At the r2SCAN + spin-orbit coupling level, intermetallic Au2HfAl [Fm-3m, cubic] (structure optimized with r2SCAN) (remark: the lattice has imaginary phonons at 295 K in one or more functionals) shows a ⟨v_F⟩ of 9.44 ×10⁵ m/s. At the PBEsol level, RuSn2 [I4/mcm] (r2SCAN structure) shows a ⟨v_F⟩ of 6.30 ×10⁵ m/s. At the HSE06 level, V2C (divanadium carbide) [Pbcn, orthorhombic] (r2SCAN-optimized geometry with lattice parameters a < c < b) shows a ⟨v_F⟩ of 3.40 ×10⁵ m/s. At the HSE06 level, LaPtSi2 [Cmcm] (r2SCAN structure, axes c < a < b) shows a ⟨v_F⟩ of 8.34 ×10⁵ m/s. At the PBEsol level, Heusler Cu2ZrAl [Fm-3m, cubic] (structure optimized with r2SCAN) shows a ⟨v_F⟩ of 7.05 ×10⁵ m/s. According to HSE06, Pb2Bi2Te5 (lead bismuth telluride) [P-3m1, trigonal] (structure optimized with r2SCAN) (remark: without dispersion, so weakly bound layers or chains may lie too far apart; its Fermi surface is small, so slight doping could change this greatly; it has a gap, or nearly one, in some functional, so may be no metal; this method found a gap on its coarse mesh, which may be false) has a ⟨v_F⟩ of 4.66 ×10⁵ m/s. According to PBEsol, monoclinic cobalt monogermanide (r²SCAN geometry, b < c < a setting) has a ⟨v_F⟩ of 4.49 ×10⁵ m/s. According to HSE06, A15 V3Co (structure optimized with r2SCAN) has a ⟨v_F⟩ of 4.96 ×10⁵ m/s.